DFT results

ZrMoFe in #38 was studied in r2SCAN meta-GGA, where its Zr 4d projected DOS at the Fermi level (states/eV per Zr atom) equals 0.69, its Mo 4d projected DOS at the Fermi level (states/eV per Mo atom) equals 0.61 and its Fe 3d projected DOS at the Fermi level (states/eV per Fe atom) equals 0.55.